Calculated properties

1. Hf4S3Se3Te2 (space group P3m1): r2SCAN+rVV10 mean density of states in a window of roughly ±0.4 eV centred on EF 0.206 states/eV per atom
2. NbAuAl (space group P-6m2): DFT (PBEsol) volume per atom 16.6 A^3/atom